First-principles data

Pb(OH)Cl (C2/m), holes by HSE06 + spin-orbit coupling => Seebeck coefficient S at T = 600 K and doping concentration 1e+18 cm⁻³ 662 μV/K, Seebeck coefficient S at T = 600 K and doping concentration 1e+19 cm⁻³ 464 μV/K, Seebeck coefficient S at T = 600 K and doping concentration 1e+20 cm⁻³ 268 μV/K, Seebeck coefficient S at T = 600 K and doping concentration 1e+21 cm⁻³ 92 μV/K
cubic LiTaO3 (P213, No. 198), n-type conduction by HSE06 + spin-orbit coupling => Seebeck coefficient S at T = 600 K and doping concentration 1e+18 cm⁻³ -784 μV/K, Seebeck coefficient S at T = 600 K and doping concentration 1e+19 cm⁻³ -586 μV/K, Seebeck coefficient S at T = 600 K and doping concentration 1e+20 cm⁻³ -388 μV/K, Seebeck coefficient S at T = 600 K and doping concentration 1e+21 cm⁻³ -196 μV/K